First-principles data

According to GGA-PBEsol, a Ru2CoCuAl2(1 1 0) slab in P4/mmm, tetragonal (thickness t = 4.1 Å) has a mean NN distance of 2.506 Å, a slab thickness d between the centres of the outermost atoms of 2.608 Å and a shortest interatomic distance d_min of 2.498 Å. According to HISS, a neutral Cu-on-Pt antisite (site 3 of 4) in Pt9CuSn2 in P4/mmm (24-atom cell) has a mean density of states in a window of roughly ±0.4 eV centred on EF of 0.444 states/eV per atom. At the LDA level, a C_S center (site 4 of 5) in ZnS in Cm, monoclinic (1-in-20 replacement) (remark: doubtful: it includes the strain energy of another functional's geometry) shows a substitution energy E_sub of 6.4 eV. At the r²SCAN level, a Zr2Rh2In(1 0 0) slab in P4/mbm, tetragonal (thickness t = 11.2 Å) shows a mean density of states in a window of roughly ±0.2 eV centred on EF of 0.514 states/eV per atom.